Computed values

Within HSE06 hybrid DFT, the (In(Ga) + Li(Ga)) complex in monoclinic gallium oxide (remark: the host may rearrange around In_Ga–Li_Ga(+2)) is found to have a pairing energy (> 0 is attractive) for In(Ga)[0] + Li(Ga)[+1] + h⁺ → (In(Ga)–Li(Ga))[+2] of 0.31 eV.

Within r²SCAN with HSE06 band edges, a Cl(O) center in orthorhombic strontium yttrium oxide (Pnma) (site 4c at 0.07 0.25 0.58, in the growth that favours it most) (remark: further charges may be stable) is found to have a defect formation energy of the +1 charge state for EF at the valence band edge of -2.02 eV.